Within r2SCAN meta-GGA, an H atom (no metal; nearest O at 2.31 and 2.46 Å) with the most spin in its sphere at an O vacancy holding two H (charge +1; as unbonded H and H on metal; the missing O was bonded to 3 Ga; nearest metals Ga at 1.7 Å, Ga at 2.1 Å, Ga at 2.5 Å, Ga at 3.0 Å and Ga at 3.4 Å) in Ga-Zn-O in the amorphous phase (Ga:Zn at. ratio 5:1) (remark: a learned potential made the glass; this form is never the stable one in HSE06) is found to have an integrated s spin density within the atom's PAW sphere of 0.334 electrons.